Simulation summary

We ran PBEsol on HSE06 geometries on S on O's site next to Si on Hf's site in monoclinic HfO2 [P21/c] (charge +1, spin 1/2, on the O site with 4 Hf at a mean 2.20 Å, about C1 symmetry, nucleus: Hf with 6 O at 1.99 to 2.22 Å and 1 S at 2.57 Å, 2.57 Å from the atom with the most spin) (remark: this charge is never the stable one; the isotropic part lacks core polarization) and found that its isotropic hyperfine coupling constant of ¹⁷⁷Hf is 6.03 MHz and its ¹⁷⁷Hf anisotropic hyperfine parameter b (A∥ = a + 2b) is 4.69 MHz.
We ran rev-vdW-DF2//r2SCAN+rVV10 on the reaction O-H* + AlMe3 → O-AlMe2* + CH4 (first ligand exchange) on α-cristobalite SiO2(101) with 2.4 OSiMe3 and 2.4 OH per nm² (1.63 nm² cell) (remark: not checked against measurements; includes a rearrangement after desorption) and found that its ΔE for desorption of the volatile product is -0.21 eV.
We ran r2SCAN molecular dynamics on the recoil ejection of F from the surface of HF-modified Ge(100) (3.1 HF nm⁻² added to the bare p(2×2) buckled-dimer surface) (single trajectory, topmost F bonded to 1 surface Ge atom and given 5.242 eV of kinetic energy along the outward normal, 1.28 nm² supercell, T = 0 K) and found that its F height change z(7.74 fs) − z(0) is 0.53 angstrom, its F height change z(16.64 fs) − z(0) is 1.04 angstrom, its F height change z(27.14 fs) − z(0) is 1.51 angstrom, its F height change z(40.64 fs) − z(0) is 2.01 angstrom and its F height change z(57.14 fs) − z(0) is 2.52 angstrom.
When the band of the O-H stretch of weakly hydrogen-bonded OH bonded to Si (one mode per cell) at the reacting site after the step O-H* + Hf(NMe2)4 → O-Hf(NMe2)3* + HNMe2 on 4H-SiC(0001):OH (1 OH per top Si) (in-plane cell area of 1.0 nm²) is calculated with r2SCAN+rVV10 (remark: an idealized termination; the product may have lower forms; rough for a hydrogen-bonded group), the 0→1 transition wavenumber (Morse oscillator estimate) is 3508 1/cm.
We ran LDA on antipolar Pbca-Hf0.25Zr0.75O2 with 12.5% of the host cations replaced by yttrium and 3.12% of the oxygen sites left vacant to compensate (0 GPa, Zr21Hf7Y4O62 quasirandom supercell, single configuration) and found that its pseudocubic short-axis length is 5.039 angstrom, its intermediate pseudocubic lattice parameter is 5.086 angstrom and its length of the longest pseudocubic cell edge is 5.184 angstrom.
When an O atom (bonded to 2 In, 1 Ga and 1 Zn; 3.27 Å from the defect) at interstitial H (charge -1; as H on metal; nearest metals In at 1.8 Å, In at 2.7 Å, Zn at 2.8 Å, Zn at 2.9 Å and Zn at 3.5 Å) in amorphous InGaZnO_x (In/Ga/Zn molar ratio 2/1/1) is calculated with HSE06 on r2SCAN geometries (remark: such values missed their lab check; a learned potential made the glass; usually not the lowest form at this charge), the C_Q(¹⁷O) is 1.34 MHz.
We ran B3LYP-D4/C-PCM on TS1 for H2F3⁻ cleavage of the Si-O bond in Si(CH3)(OH)2-OSi(OH)3, a cluster model of low-k organosilicate glass, in water (3 further explicit waters, etchant at 1 mol/L, associative path; at this point: Si-F forms and 2 H transfers) and found that its length of the Si–O bond to the leaving group is 1.645 angstrom, its magnitude of the imaginary vibrational frequency is 171 1/cm, its Si-F distance (forming bond) is 2.254 angstrom and its entering group–reaction centre–leaving group angle is 85 degrees.
We ran PBEsol on r2SCAN geometries on Rh migration by the vacancy mechanism in ZrB2 [P6/mmm] (on Zr's site, paired with a vacancy of Zr) (remark: not checked against measurements; may not be converged with the cell's size) and found that its binding energy of the solute–vacancy pair (positive values mean binding) is 0.49 eV.
When Al(C2H5)3 adsorbed on Al-terminated RuAl(100) precovered with 7.4 CO per nm² (1.07 nm² cell) is calculated with rev-vdW-DF2 (remark: the layer rearranges into a lower form than its reference), the net charge of the adsorbed species by Bader analysis is 0.01 e, the adsorbate-induced work function change is 0.16 eV and the harmonic ν_max of the adsorbate is 3015 1/cm.
We ran binary-encounter-Bethe (BEB) theory on G0W0 levels//ωB97X-D3(BJ) on gaseous C3F3 (name: trifluoropropargyl radical) (remark: this method missed its lab check) and found that its maximum of the total ionization cross section σ_ion(E) for electron collisions is 8.53 Å².
We ran LC-ωPBE-D3(BJ)/SMD//B3LYP-D4 on the aqueous cleavage of the Si-Si bond of Si(OH)-Si at a corner of a ten-atom cage cut from silicon and capped with H, as on a (111) face (a cluster model of silicon) by HF with H3O⁺ (3 more waters included explicitly, 1 mol dm⁻³ etchant with its components already associated, proceeds associatively) (remark: this method missed its lab check) and found that its complexation free energy at 25 °C (reactant complex minus separated reactants) is 18.2 kJ mol⁻¹, its Gibbs free energy difference ΔG at 25 °C of transition state 1 (Si-F formation accompanied by H transfer) with respect to the sum of the isolated reactants is 88.8 kJ mol⁻¹, its Gibbs free energy of the intermediate (adduct) relative to the separated reactants at 25 °C is 82.8 kJ mol⁻¹, its relative Gibbs energy of TS2 at 25 °C (Si-Si bond cleavage and 3 H transfers, separated reactants = 0) is 131.6 kJ mol⁻¹ and its product-complex free energy at 25 °C, referenced to the free reactants is -55.3 kJ mol⁻¹.
When HfO2:Y (Pca2₁, 12.5% cation-site substitution, 3.12% of O sites vacant for charge balance) (biaxially strained (-2%) (111) film, one Hf28Y4O62 special quasi-random supercell, monodomain state, direction 1 the long axis and direction 3 the polar axis, with P measured from fluorite) is calculated with PBEsol (remark: not checked against measurements), the effective thin-film piezoelectric coefficient d33,f (substrate-clamped, along the surface normal) is -2.13 pm/V.
We ran rev-vdW-DF2//r2SCAN+rVV10 on the reaction SbH3(g) → SbH2* + H* (dissociative adsorption; SbH2 goes to the Ga atom and H to the As atom) at two bonded surface atoms (bare Ga and bare As) on adsorbate-free GaAs(110) (A = 1.35 nm² per surface cell) (remark: not checked against measurements) and found that its adsorption energy prior to reaction, negative for binding is -0.51 eV, its energy of reaction, from isolated reactants to product is -0.30 eV and its energy of reaction from isolated reactants to product, at the best site identified is -0.88 eV.
We ran harmonic transition-state theory on RPBE//rev-vdW-DF2 on the reaction Ni(tmeda)Cl2* → Ni(CH3N(CH2)CH2CH2N(CH3)CH3)Cl2* + H* on Al/Ni-terminated NiAl(110) precovered with 21.9 Ni per nm² (1.64 nm² cell, tmeda: tetramethylethylenediamine) (remark: may include the slab's own magnetism; the program warned about an electronic state; an adsorbed state may be short-lived; may be too fast, as any rise to the separated fragments isn't counted; may be bound too weakly, as this method favours another spin) and found that its lg(k_fwd/s⁻¹) at 200 °C is 4.1, its lg(k_fwd/s⁻¹) at 300 °C is 5.5 and its lg(k_fwd/s⁻¹) at 400 °C is 6.6.
We ran ωB97M-V//ωB97X-D3(BJ) on the gas-phase dissociation TeCl(OSiMe3)⁻ → TeCl⁻ + OSiMe3 (remark: not checked against measurements) and found that its energy change on dissociation at 0 K is 2.65 eV.
When Si on Ga's site next to a vacancy of Ga in zinc-blende GaP [F-43m] (charge +1, spin 3/2, about Cs symmetry, nucleus: P with 1 Si at 2.26 Å and 2 Ga at 2.40 Å, 3.87 Å from the atom with the most spin) is calculated with PBEsol on HSE06 geometries (remark: the ground state is unsure; not a gapped ground state in this method), the local spin population from Voronoi analysis is 0.230 electrons.
When the reaction IrCl(CO)3* → Ir(CO)3* + Cl* on Al/Ir-terminated IrAl(110) precovered with 15.6 Ir per nm² (1.02 nm² cell) is calculated with harmonic transition-state theory on r2SCAN+rVV10//rev-vdW-DF2 (remark: the same calculation in rev-vdW-DF2 missed its lab check on clean surfaces' barriers; may be too fast, as any rise to the separated fragments isn't counted), the reactive sticking coefficient at 300 °C (log10) is 0.0.
We ran PBE0-D3(BJ)/SMD//B3LYP-D4 on Si–O bond cleavage in SiF3-OSi(OH)3 (a cluster model of SiO2) by HF2⁻ in aqueous solution (2 extra explicit H2O, [etchant] = 1 M, associative pathway) (remark: this method missed its lab check; in ωB97M-V/SMD it lies below a neighboring minimum, so is no barrier from that side) and found that its relative Gibbs energy of the third transition state (hydrogen transfer, 25 °C, separated reactants = 0) is -29.5 kJ mol⁻¹.
When a ferroelectric Pca2_1 ZrO2(001) film sandwiched between Ti-terminated TiN(111) electrodes under short-circuit conditions (8 cation planes thick, rock-salt TiN strained to fit the film, abrupt single-domain model, polarization counted from cubic fluorite, with 1/2 N added for each outermost cation at its top interface, polarized toward the top interface) is calculated with spin-polarized r2SCAN+rVV10 on geometries relaxed without spin (remark: not checked against measurements; includes any change in the interface's reconstruction), the ΔE(stoichiometric → N-rich interface), with N taken from N2 at 0 K, uncorrected is -4.15 eV per N added.
When the aqueous cleavage of the Si-N bond of SiF3-NHCH3 (a cluster model of SiCN) by HF (3 further explicit waters, etchant at 1 mol/L, associative path) is calculated with ωB97M-V/SMD//B3LYP-D4 (remark: this method missed its lab check; ωB97M-V's Si-N barriers are far below those from measured etch rates), the gas-phase electronic term ΔE‡_gas of the Gibbs energy of activation at 25 °C is 111.6 kJ mol⁻¹, the continuum solvation contribution to ΔG‡ at 25 °C is -26.9 kJ mol⁻¹, the ZPE contribution to ΔG‡ at 25 °C is -8.1 kJ mol⁻¹, the thermal correction to ΔH‡ at 25 °C (ZPE not included) is -1.5 kJ mol⁻¹ and the entropic component of the activation free energy (−TΔS, 25 °C) is 2.9 kJ mol⁻¹.
When SiH3SiH2SiH2 adsorbed on the PF3-precovered Si-terminated Mo3Si(110) surface (3.7 PF3/nm²) (in-plane cell area 1.35 nm²) is calculated with r2SCAN+rVV10//rev-vdW-DF2 (remark: the same calculation in rev-vdW-DF2 missed its lab check on clean surfaces; an adsorbate has partly split), the weakening of adsorption relative to the clean surface (positive if weaker) is 0.65 eV.
We ran optB88-vdW//rev-vdW-DF2 on SiH3Cl adsorbed on Si-terminated NiSi2(111) precovered with 5.2 CH2CHCH2 per nm² (1.15 nm² cell) (remark: the same calculation in rev-vdW-DF2 missed its lab check on clean surfaces; the surface itself rearranges; the layer has a lower arrangement that the search missed; the search may have missed a lower arrangement of the layer) and found that its chemisorption or physisorption energy (negative if bound) is -0.42 eV and its weakening of adsorption relative to the clean surface (positive if weaker) is -0.06 eV.
When the band of the Si-H stretch of SiH2 bonded to C and Ge (2 modes per cell) at the reacting site after the step SiH3CH3(g) → SiH2CH3* + H* (at two bonded surface atoms (bare Ge and bare Ge)) on otherwise hydrogen-covered silicon (110) face (in-plane cell area of 1.3 nm²) is calculated with PBEsol (remark: not checked against measurements; the product may have lower forms; rough, from few k-points), the sum of the two in-plane components of the infrared intensity per cell is 320 km/mol.
When an V atom occupying an W site in amorphous W4N (averaged over sites) is calculated with r²SCAN (remark: not checked against measurements; a learned potential made the glass; sites were chosen for an easy hop of the host's atom), the migration barrier into a neighboring W vacancy is 0.64 eV.
We ran r²SCAN on an O atom (bonded to 3 In and 1 Ga; 3.53 Å from the defect) at an O vacancy (charge 0; the missing O was bonded to 3 In and 2 Zn; nearest metals In at 1.5 Å, In at 2.3 Å, In at 2.4 Å, Zn at 2.4 Å and Zn at 2.5 Å) in amorphous In-Ga-Zn oxide (In:Ga:Zn = 4:1:1) (remark: not checked against measurements; a learned potential made the glass; with the core hole its sign may differ) and found that its ΔEB(O 1s, initial state) with respect to the pristine-film O average is 0.66 eV and its ΔEB(O 1s, initial state) with respect to the same site in the defect-free cell is 0.16 eV.
We ran PBE0-D3(BJ)/SMD//B3LYP-D4 with 12 explicit outer waters on the formation of [Ce(C2O4)2(H2O)4]⁻ from [Ce(C2O4)(H2O)7]⁺ and C2O4²⁻ in aqueous solution with release of 3 H2O (ligand, in any protonation state: oxalate) (remark: the same calculation in ωB97M-V/SMD missed its lab check; the method's mean absolute error on like measurements is 3.3 log units) and found that its binding constant expressed as log10 K at 25 °C is 5.6.
We ran transition-state theory on PBEsol on a single Ag atom adsorbed at a close-packed step of Nb(110) (remark: the same calculation in r2SCAN+rVV10 missed its lab check on barriers) and found that its terrace hopping rate per path at 25 °C is 2.8e+07 s⁻¹, its terrace hopping rate per path at 100 °C is 2.4e+08 s⁻¹, its terrace hopping rate per path at 250 °C is 2.6e+09 s⁻¹ and its terrace hopping rate per path at 400 °C is 9.9e+09 s⁻¹.
When a Si dangling bond (backed by two O and one Si) with added OH near the interface of SiO2 on Si(001) (model 2) (a-SiO2 side of interface 1, d = 0.9 Å) is calculated with HSE06 (remark: one site in one model; a nearby site is lower; a lower state of another sort isn't counted; the site was built around H, so may be tight; a lower structure may be missing; not checked against measurements), the energy released on binding a free OH radical (positive if bound), charge 0 throughout is 5.37 eV.
We ran PBEsol on HSE06 geometries on a pair made of Zr on the Al site and a H interstitial in alpha-Al2O3 [R-3c, rhombohedral] (charge -2, spin 1, about C3 symmetry, nucleus: Zr with 1 H at 1.78 Å and 6 O at 2.15 to 2.26 Å, part of the defect and with the most spin) (remark: not a gapped ground state in this method) and found that its local spin population from Voronoi analysis is 1.063 electrons.
We ran HISS + transition-state theory with a kT/h prefactor on a regular In-O bond near the interface of Al2O3 on In-terminated InP(001) (0.5 Å into the amorphous Al2O3 from interface 1, the upper cation-terminated (001) face of InP against Al2O3, total charge 0, reaction: In-O + H2 → In-H + H-O) (remark: one path at one site in one model; the bonds that change differ from those named; may include a change elsewhere in the stack; not checked against measurements) and found that its log₁₀ of the forward reaction rate (s⁻¹) including zero-point energy at 125 °C is 9.0 and its log₁₀ of the forward reaction rate (s⁻¹) including zero-point energy at 400 °C is 10.8.
When an O atom (bonded to 1 In and 2 Ga; 3.84 Å from the defect) at an O vacancy holding one H (charge -1; as H on metal; the missing O was bonded to 1 In and 2 Ga; nearest metals Ga at 1.5 Å, In at 1.6 Å, Ga at 2.3 Å, Ga at 3.3 Å and In at 3.4 Å) in a-InGaO (In:Ga = 1:2) is calculated with r²SCAN (remark: such values missed their lab check; a learned potential made the glass; metals trap two of the electrons, and in HSE06 such forms are almost never as stable as charge +1), the C_Q(¹⁷O) is 6.40 MHz and the electric field gradient asymmetry parameter is 0.35.
We ran r2SCAN+rVV10 on the band of the rock of CH3 bonded to Si (the highest in wavenumber of 4 such; 3 modes per cell) at the reacting site after the step N-H* + SiMe3(NMe2) → N-SiMe3* + HNMe2 on NH2/NH-terminated amorphous Si3N4 (4.3 NH2/nm², 4.3 NH/nm²) (in-plane cell area of 1.2 nm²) (remark: not checked against measurements; one small patch, and a learned potential made the glass; the product may have lower forms) and found that its IIR per cell (E ⊥ surface) is 73 km/mol.